Co(NO) adsorbed on the O-precovered (11.0 nm⁻²), Al/Co-terminated CoAl(110) surface, 0.91 nm² cell; rev-vdW-DF2; shortest Co-Co bond length at the adsorbate/surface interface 2.69 Å; smallest bond length between Co of the adsorbate and Al of the surface 2.90 Å; internal Co-N bond length of the adsorbate 1.66 Å; internal N-O bond length of the adsorbate 1.16 Å